Calculated properties

crystal & system & method & remark & result \\
\hline
a free-standing (101) film of 3 cation layers cut from tetragonal (P42/nmc) HfO2 & indexed on a 3.6 × 3.6 × 5.2 Å cell, with 4 H2O taken up on each face per 45 Å² cell & r²SCAN+rVV10 & not checked against measurements; it may have no barrier to the lower form; only metastable & cation Bader charge averaged over cation layer 1 on both sides (layer 1 = outermost) 2.67 e; cation Bader charge averaged over cation layer 2 on both sides (layer 1 = outermost) 2.68 e \\
unsupported (112) nanosheet comprising 6 cationic layers of t-ZrO$_{2}$ (P42/nmc) & indexed on a 3.6 × 3.6 × 5.2 Å cell, bare, held to its symmetry & r²SCAN+rVV10 & not checked against measurements; keeps its phase only while its symmetry is held & cation Bader charge averaged over cation layer 1 on both sides (layer 1 = outermost) 2.60 e; cation Bader charge averaged over cation layer 2 on both sides (layer 1 = outermost) 2.68 e; cation Bader charge averaged over cation layer 3 on both sides (layer 1 = outermost) 2.69 e \\
m-Hf$_{0.5}$Zr$_{0.5}$O$_{2}$ (-101) slab in vacuum (P21/c, 8 cation layers) & Hf and Zr in alternate planes, with 1 H2O taken up on each face per 35 Å² cell & r²SCAN+rVV10 & not checked against measurements & cation Bader charge averaged over cation layer 1 on both sides (layer 1 = outermost) 2.64 e; cation Bader charge averaged over cation layer 2 on both sides (layer 1 = outermost) 2.66 e; cation Bader charge averaged over cation layer 3 on both sides (layer 1 = outermost) 2.66 e; cation Bader charge averaged over cation layer 4 on both sides (layer 1 = outermost) 2.66 e \\